hydroxylated α-Al2O3 (0001) with a bridging OH density of 15.3 nm⁻², reaction O-TiCl3* + H2O → O-TiCl2(OH)* + HCl (co-reactant's ligand exchange; following O-H* + TiCl4 → O-TiCl3* + HCl; the grafted Ti is bonded to one O and two OH of the surface), simulation cell of area 1.37 nm² by transition-state theory on HSE06-D3(BJ)//r2SCAN+rVV10 (remark: r2SCAN+rVV10 missed its lab check on barriers; the products lie above the transition state) => log10(k/s⁻¹) from the adsorbed state at 300 °C 4.1, log10(k/s⁻¹) from the adsorbed state at 400 °C 5.2
pristine GaAs (110) facet, surface As atom (bonded to 3 Ga, and to Ta of the adsorbate; 0.1 Å below the adsorbate-free surface's top heavy atom) beside intact adsorbed Ta(NMe2)5, surface coverage 0.74 nm⁻² by r2SCAN ΔSCF on r2SCAN+rVV10 geometries (remark: its lab check passed, but had no case like this) => As 3d5/2 BE shift from the substrate signal -0.30 eV, initial-state As 3d5/2 chemical shift referenced to the substrate signal -0.45 eV, core-hole screening contribution to the As 3d5/2 BE shift relative to the substrate signal 0.15 eV
Mo(110) (clean surface), ordered monolayer of the carboxylic acid C7H5F9O2 (R-COOH → RCOO* + ½ H2, R = 1H,1H,2H,2H-perfluorohexyl), 2.86 molecules/nm², 1 per cell by optB88-vdW on rev-vdW-DF2 geometries (remark: not checked against measurements; noisy by about 0.05 eV) => WF of the uncoated surface 4.84 eV
polar orthorhombic hafnia (Pca2_1), C–Ti complex (C_O–Ti_Hf), charge state +2, 3-fold coordinated O site, C1 symmetry by RPBE at r2SCAN's lattice => average distance between the defect C atom and 2 neighboring O atoms 1.479 Å
an O vacancy with added Cl near the interface of monoclinic HfO2(001) on amorphous SiO2, 0.7 Å into the monoclinic HfO2 from interface 1 by HSE06 (remark: one site in one model; the defect moves or rebonds away from this site) => net spin moment, q = +1 0.00 μ_B, d(Cl–Hf), shortest bond of the Cl atom, q = +1 2.385 Å, IAO charge on the chlorine atom (q = +1) -0.21 e
a Si dangling bond (backed by three O) near the interface of SiO2 on Si(110), 4.3 Å into the amorphous SiO2 from interface 2, total charge 0, reaction: Si• + H2O → Si-OH + H by RPBE (remark: one path at one site in one model; an end point may not be fully relaxed; the path dips below its end; not checked against measurements) => reaction energy -0.24 eV
Si–C bond cleavage by HF in the low-k organosilicate cluster model Si(OH)3-CH3 in aqueous solution, no extra explicit H2O, [etchant] = 1 M, associative mechanism by B3LYP-D4/C-PCM (remark: this method missed its lab check) => G(top) − G(bottom) at 25 °C for the two points that set the ωB97M-V barrier 181.4 kJ/mol
MgZnO2, Pmc2₁ phase, with 12.5% of Mg replaced by W (2.6 × 10^21 cm^-3), ordered alloy supercell, periodic charge-neutral doping, pristine r2SCAN lattice constants, SOC not included by r²SCAN (remark: not checked against measurements; the host is distorted throughout the cell) => calculated centroid of the majority-spin W d-derived in-gap level, measured from the valence band maximum 2.43 eV, calculated E_min(W d, majority spin, gap) − E_VBM 2.32 eV, calculated top of the majority-spin W d impurity band in the band gap, measured from the valence band maximum 2.59 eV, electron filling of the spin-majority W d-derived gap level 100 %, share on W of the majority-spin W d level in the gap 68 %
molybdenum-doped Zn2SnO4 (P4122) with Mo substituting on 3.12% of Zn sites (7.7×10²⁰ cm⁻³), ordered array of neutral impurities, 6 nearest-neighbor O, pure host's r2SCAN lattice, spin-orbit coupling neglected by LAK on r2SCAN geometries (remark: not checked against measurements) => ε̄_d(min) − EV of the Mo d level in the conduction band, minority spin 4.86 eV, lower edge of the minority-spin Mo d resonance in the conduction band relative to the valence band maximum 4.47 eV, minority-spin Mo d CB-resonance top, E − E_VBM 5.15 eV, degree of filling of the minority-spin molybdenum d impurity level lying in the conduction band 0.0 %, share on Mo of the minority-spin Mo d level in the conduction band 59 %
Hf0.5Zr0.5O2:Ca,W (3.12 and 3.12 cat%, respectively) in the monoclinic P21/c phase, unstressed, disorder represented by a single Hf15Zr15CaWO64 quasirandom cell by PBEsol (remark: not checked against measurements) => pseudocubic lattice parameter, shortest axis 5.117 Å, intermediate pseudo-cubic cell parameter 5.196 Å, long-axis lattice parameter of the pseudocubic cell 5.280 Å
a-InGaZnO4 (6.9 OH/nm²), band of the symmetric Si-Cl stretch of Cl bonded to Si (the 2nd highest in wavenumber of 3 such; one mode per cell) at the reacting site before the step O-Si(SiCl3)Cl2* + H2O → O-Si(SiCl3)Cl(OH)* + HCl (earlier: Si2Cl6 binds at O-H and loses Cl as HCl; SiCl3 = trichlorosilyl), simulation cell of 1.2 nm² by r2SCAN+rVV10 (remark: not checked against measurements; one small patch, and a learned potential made the glass) => IR intensity per cell from the dynamic dipole normal to the surface 18 km/mol
Br-covered Si(111) at 5.2 Br atoms/nm², starting from the clean (2×2) reconstruction with adatoms and rest atoms, cell area 1.53 nm² by r2SCAN+rVV10 (remark: a rebuilt layer, which a real surface needn't reach) => Bader charge state (average net charge) of newly added Br attached to 1 Si -0.67 e, mean Br-Si bond length for added bromine bonded to 1 Si 2.253 Å